Calculated properties

C15 NbCo2 (space group Fd-3m), Hf substituting for Co, 1 in 16 / DFT (r2SCAN) / length of lattice vector a 6.764 angstrom / average of the 6 shortest interatomic distances from the doping site 2.450 angstrom / volume change per atom 4.078 %